Simulation summary

Calculations on Mo substituting for Pt in PtTe in R-3m (1 in 14) with DFT-LDA (remark: doubtful: it includes the strain energy of another functional's geometry) yield a substitution energy of 0.9 eV.

With r2SCAN meta-GGA, we obtain for a Pb atom occupying an In lattice site (Pb_{In}) (next to 4 Ag and 6 Au) in Au₃Ag₂In₃ in C2/m (1 in every 9 substituted) a substitution energy of 0.5 eV.

With HSE06 hybrid DFT, we obtain for Cl substituting for S in Sc2BiS in R-3m (1 in 7) a substitution energy of 1.5 eV.

Calculations on Bi substituting for Pt in Li2PtH6 in Fm-3m (1 in 8) with HSE06 hybrid DFT yield a substitution energy of 8.0 eV.

Calculations on a Hg atom occupying an Ag lattice site (Hg_{Ag}) (site 2 of 2) in BaAg₂SnS₃Se in P1 (1 in every 8 substituted) with HSE06 hybrid DFT yield a substitution energy of 1.2 eV.

Calculations on a Se atom occupying a Br lattice site (Se_{Br}) (site 1 of 3) in KTl₄Br₅ in Immm (1 in every 15 substituted) with PET-MAD-S 1.6 (machine-learned potential) yield a substitution energy of 2.0 eV.

Calculations on a Bi atom occupying a Si lattice site (Bi_{Si}) (site 4 of 4) in Ti₄RuNi₃Si₄ in Pm (1 in every 8 substituted) with PET-OMAD-S (machine-learned potential) yield a substitution energy of 2.6 eV.

With PET-OMat-S (machine-learned potential), we obtain for a substitutional Pd atom (Pd_{V}) in body-centered cubic vanadium (1 in every 32 substituted) a substitution energy of -1.0 eV.

Calculations on Bi substituting for Se in Ni3Se4O10Cl2 in C2/m (1 in 8) with HSE06 hybrid DFT (remark: not the ground state) yield a substitution energy of 1.3 eV.

With optB88-vdW, we obtain for a Pb atom occupying an In lattice site (Pb_{In}) in Pd₇In in Fm-3m (1 in every 4 substituted) (remark: doubtful: it includes the strain energy of another functional's geometry) a substitution energy of 1.2 eV.

Calculations on a Sb atom occupying a Sn lattice site (Sb_{Sn}) in Mn₃GeSn₂ in P6/mmm (1 in every 12 substituted) with SevenNet-l3i5 (machine-learned potential) yield a substitution energy of 0.2 eV.

With SevenNet-0 (machine-learned potential), we obtain for O substituting for N in Li3N in P6/mmm (1 in 8) a substitution energy of -3.7 eV.

Calculations on B substituting for Zn in Cd2HgZnTe4 in Amm2 (1 in 4) with MACE-MPA-0 (machine-learned potential) yield a substitution energy of 3.1 eV.

Calculations on a W atom occupying a Cr lattice site (W_{Cr}) in Cr₃C₂ (chrome carbide) in R-3c (1 in every 24 substituted) with HSE06 hybrid DFT (remark: doubtful: it includes the strain energy of another functional's geometry) yield a substitution energy of -1.1 eV.

Calculations on a Ru atom occupying a Fe lattice site (Ru_{Fe}) (site 3 of 3) in Fe₃PdNi₄ in Pmma (1 in every 12 substituted) with DFT-LDA (remark: doubtful: it includes the strain energy of another functional's geometry) yield a substitution energy of 0.8 eV.

With r²SCAN+D3(BJ)-ATM, we obtain for a Se atom occupying an As lattice site (Se_{As}) in InGa₅P₄As₂ in C222 (1 in every 4 substituted) (remark: doubtful) a substitution energy of 0.7 eV.

With PET-OMAD-S (machine-learned potential), we obtain for a C atom occupying a P lattice site (C_{P}) in Y₆SbP₂Se₃ in P-1 (1 in every 6 substituted) a substitution energy of 2.7 eV.

Calculations on a Ga atom occupying a Cd lattice site (Ga_{Cd}) (next to 4 S) in Mg₂Cd₃S₄Te in I-4m2 (1 in every 15 substituted) with r2SCAN meta-GGA yield a substitution energy of 1.3 eV.

Calculations on a Cd atom occupying an In lattice site (Cd_{In}) in Zr₄InN₂ in Cmcm (1 in every 4 substituted) with DFT (PBEsol) (remark: doubtful: it relaxed to a cell whose proportions differ from the given one's by over 8%) yield a substitution energy of 0.4 eV.

Calculations on a S atom occupying an O lattice site (S_{O}) in LiLa₂FeO₆ in R-3 (1 in every 24 substituted) with DFT (PBEsol) (remark: not the ground state) yield a substitution energy of 3.6 eV.

With DFT-LDA, we obtain for an As atom occupying a Se lattice site (As_{Se}) in Cd₃SeTe₂ in Cc (1 in every 6 substituted) (remark: doubtful: it includes the strain energy of another functional's geometry) a substitution energy of 1.7 eV.

With r²SCAN-L, we obtain for an Al atom occupying a Ni lattice site (Al_{Ni}) (8-fold site) in Ni₅Si₃ in P6₃/mcm (1 in every 20 substituted) (remark: doubtful: it includes the strain energy of another functional's geometry) a substitution energy of 1.2 eV.

Calculations on a Co atom occupying an Al lattice site (Co_{Al}) in NiAs-type aluminum phosphide in P6₃/mmc (1 in every 18 substituted) with r2SCAN meta-GGA yield a substitution energy of 0.9 eV.

Calculations on W substituting for Ag in Ag2CdGeS4 in Pmn21 (1 in 8) with DFT-LDA (remark: doubtful: it includes the strain energy of another functional's geometry) yield a substitution energy of 2.3 eV.